First-principles data

According to DD-r²SCAN, substitutional Rh on the Hf site (Rh_Hf) in m-HfO2 (net spin 0 μB at charge -3 and 1 μB at charge -4, in a metastable form at charge -3) (remark: a lower electronic state was found; one charge is never the lowest (negative U); such values missed their lab check) has an optical ionization energy (vertical) for electron detrapping from charge -4 of 2.87 eV.